hexagonal AuTi4SbN2 (P-6m2, #187)
functional: HSE12
N(E) within ~0.4 eV of EF: 0.502 states/eV per atom